AlB2-type MnB2 | DFT-LDA (remark: not the ground state) | density of states within about 0.2 eV of the Fermi level: 0.323 states/eV per atom | mean Fermi velocity: 4.980 10⁵ m/s | spin polarisation near the Fermi level: -3.99 % | largest spin moment on one atom: 1.585 μB [measured: ordered moment = 2.6 μB (for Mn, 77 K)]
Y3CoTe in P21/m, +4.5% shear strain between [010] and [100] | vdW-DF-C09 | density of states within about 0.2 eV of the Fermi level: 0.758 states/eV per atom
Mo2Si in P-62m | DFT (PBEsol) | reflectance at 589 nm: 59.99 % | refractive index at 589 nm: 3.850 | extinction coefficient at 589 nm: 3.869 | refractive index at 193 nm: 1.595 | extinction coefficient at 193 nm: 2.409
C22H12S4 in P-1, at 3 GPa | r2SCAN+D3(BJ) (remark: doubtful: the cell isn't fully relaxed) | hole mass (harmonic mean over directions): 3.512 m_e
Cs2UO2Cl4 in C2/m, +2.25% biaxial strain in the (001) plane | r2SCAN+D4 | static dielectric constant: 6
GeAs4S7 in P-3m1 | r2SCANh | theoretical band gap: 1.0 eV
grattarolaite (Fe3PO7) in R3m | DFT (PBEsol) (remark: not the ground state) | magnetic moment: 1.4 μB/atom
PtFe4Ni3 in C2, +1.5% uniaxial deformation along [100] | r2SCAN meta-GGA | density of states within about 0.2 eV of the Fermi level: 0.753 states/eV per atom | spin polarisation near the Fermi level: -65.20 % | largest spin moment on one atom: 3.005 μB